- θ-aluminum oxide, Ga incorporated on the Al sublattice complexed with an O vacancy, charge +1, spin 1/2, on the Al site with 4 O at a mean 1.77 Å and the O site with 3 Al at a mean 1.83 Å, about Cs symmetry, nucleus: O with 1 Ga at 1.87 Å and 3 Al at 1.92 to 1.97 Å, 1.87 Å from the atom with the most spin: HSE06 hybrid DFT (remark: this charge is never the stable one) p-orbital spin population in the atom's PAW sphere 0.028 electrons